Computed values

triclinic AuI₇Sn₂ [P1̄, #2] / r²SCAN (remark: doubtful) / hole mass (harmonic mean over directions): 0.683 m_e
MgZn2F6 [P-31m] / PBEsol+D3(BJ) / hole mass (harmonic mean over directions): 2.149 m_e
Na2InNbO4 [I-42m] / LDA / hole mass (harmonic mean over directions): 1.945 m_e
MgZn2Se3 [I-4m2] / optPBE-vdW / hole mass (harmonic mean over directions): 0.310 m_e / shear modulus (Hill average): 21.82 GPa / Young's modulus (Hill average): 57.36 GPa / elastic constant C11: 87.79 GPa / elastic constant C12: 24.36 GPa
trigonal CdS₇SeZn₇ [P3m1, #156] / r²SCAN / hole mass (harmonic mean over directions): 0.506 m_e
tetragonal CdPbSe₈Zn₆ [P4̄2m, #111] / r²SCAN / hole mass (harmonic mean over directions): 0.727 m_e
FrNa2TaO4 [I-42m] / HISS (remark: doubtful) / hole mass (harmonic mean over directions): 1.577 m_e
AlPSiS [P3m1] / rev-vdW-DF2 / hole mass (harmonic mean over directions): 0.470 m_e / shear modulus (Hill average): 22.50 GPa / Young's modulus (Hill average): 56.14 GPa / elastic constant C11: 137.5 GPa / elastic constant C12: 29.89 GPa
tetragonal Cl₄CsMgRb [I4mm, #107] / OFR2 (remark: doubtful) / hole mass (harmonic mean over directions): 2.724 m_e
monoclinic Cs₂Li₂O₄Pt [C2/m, #12] / r²SCAN / hole mass (harmonic mean over directions): 2.647 m_e
GaAlTeS [P3m1] / r2SCAN+D3(BJ) (remark: doubtful) / hole mass (harmonic mean over directions): 0.262 m_e
tetragonal SrTe₃ [P4/mbm, #127] / PBEsol / hole mass (harmonic mean over directions): 0.215 m_e / shear modulus (Hill average): 22.39 GPa / Young's modulus (Hill average): 56.43 GPa / Poisson's ratio (Hill average): 0.261 / longitudinal speed of sound in a polycrystal: 3.317 km/s
cubic NaORb [F4̄3m, #216] / r²SCAN (remark: doubtful) / hole mass (harmonic mean over directions): 3.404 m_e
Rb4OCl2 [I4/mmm] / LDA (remark: doubtful: the gap is so narrow that the bands may be inverted) / hole mass (harmonic mean over directions): 0.875 m_e
cubic HfIrLiSi [F4̄3m, #216] / PBEsol / hole mass (harmonic mean over directions): 0.667 m_e / shear modulus (Hill average): 82.31 GPa / Young's modulus (Hill average): 213.7 GPa / elastic constant C11: 248.2 GPa / elastic constant C12: 140.4 GPa
KLiCdS2 [I-4m2] / TASK / hole mass (harmonic mean over directions): 1.181 m_e